Computed values

the learned potential PET-OMATPES, at its own relaxed structure and not DFT's predicts that Hf2Ni5N in Cmcm, orthorhombic has a MLIP-relaxed volume of 12.03 Å³ per atom, a ML-potential energy of formation for structures optimised with the same potential of -0.682 eV/atom and a ΔE_MLIP vs. competing phases (all phases MLIP-relaxed) of 72 meV per atom.

the learned potential PET-MAD, at its own relaxed structure and not DFT's predicts that CuTaO3 in Pnna, orthorhombic has a MLIP-relaxed volume of 13.32 Å³ per atom, a ML-potential energy of formation for structures optimised with the same potential of -2.275 eV/atom and a ΔE_MLIP vs. competing phases (all phases MLIP-relaxed) of 33 meV per atom.

the learned potential PET-MAD, at its own relaxed structure and not DFT's gives Hf3BN5 in Pbam a MLIP-relaxed volume of 11.42 Å³ per atom, a ML-potential energy of formation for structures optimised with the same potential of -1.726 eV/atom and a ΔE_MLIP vs. competing phases (all phases MLIP-relaxed) of 59 meV per atom.

the learned potential PET-OMATPES, at its own relaxed structure and not DFT's predicts that MgHfMn2 in P3, trigonal has a MLIP-relaxed volume of 16.98 Å³ per atom, a ML-potential energy of formation for structures optimised with the same potential of -0.100 eV/atom and a ΔE_MLIP vs. competing phases (all phases MLIP-relaxed) of 15 meV per atom.